* Ru2Cu3Pt5Al4 (Amm2): r²SCAN+SOC (remark: doubtful: it includes the strain energy of another functional's geometry) energy of mixing ΔE_mix (reference states: RuCu₄Al₂ and RuPt₄Al₂, both in space group I4mm) -131.8 meV/atom